Calculated properties

compound & space group & case & method & remark & a$_{iso}$(¹¹B) [MHz] & b(¹¹B) (A∥ = a + 2b) [MHz] \\
\hline
BN & F-43m & vacancy of B, charge -1, spin 1, about Cs symmetry, nucleus: B with 4 N at 1.49 to 1.58 Å, 3.06 Å from the atom with the most spin & r2SCAN on HSE06 geometries & in a test radical the isotropic part was over 25% off the all-electron value & -6.33 & 0.75 \\